Computed values

amorphous Ga2O3, H atom (neighbours Ga at 1.66 Å (which has 4 O), Ga at 2.15 Å (4 O); nearest O at 2.47 and 2.52 Å) at an O vacancy holding one H (charge 0; as H on metal; the missing O was bonded to 3 Ga; nearest metals Ga at 2.0 Å, Ga at 2.1 Å, Ga at 2.1 Å, Ga at 3.0 Å and Ga at 3.2 Å)
functional: r²SCAN
remark: a learned potential made the glass; this form is never the stable one in HSE06
s contribution to the local spin moment in the PAW sphere: 0.001 electrons

α-cristobalite SiO2(101) surface with 4.9 single silanol groups per nm², O atom (in C4H10GaO3; bonded to 2 O) of the adsorbed product of the step O-GaEt2* + O3 → O-GaEt(CH2CH2-OOOH)* (earlier: GaEt3 binds at O-H and loses Et as C2H6), θ = 0.61 nm⁻²
functional: r²SCAN ΔSCF on r²SCAN+rVV10 geometries
remark: not checked against measurements; the product may have lower forms
initial-state part of the O 1s shift (relative to O bonded to 2 O in gaseous O3): -4.63 eV

TiO2(101) (anatase, clean surface), ordered monolayer of the carboxylic acid C12H24O3 (R-COOH → RCOO* + H*, R = 11-hydroxyundecyl, H* on a surface anion), Γ = 5.17 molecules nm⁻², 2/cell
functional: rev-vdW-DF2
remark: not checked against measurements
monolayer formation energy per molecule from the uncoated substrate and the vapor (negative values favorable): -2.19 eV
area-normalised energy of reaction between the uncoated substrate and the vapour (negative when exothermic): -11.3 eV/nm²

boron nitride in No. 216, (O_N–v_B) defect complex, charge +1, spin 3/2, about C3v symmetry, nucleus: N with 4 B at 1.57 Å, 2.41 Å from the atom with the most spin, mean of 3 alike
functional: PBEsol on HSE06 geometries
remark: a state with opposed spins is lower; not HSE06's ground state
¹⁴N isotropic hyperfine coupling constant: 2.16 MHz
¹⁴N dipolar HFCC A_dip (A∥ = A_iso + 2A_dip): 1.15 MHz
CQ(¹⁴N): 0.27 MHz
atomic spin population (Voronoi partitioning): 0.058 electrons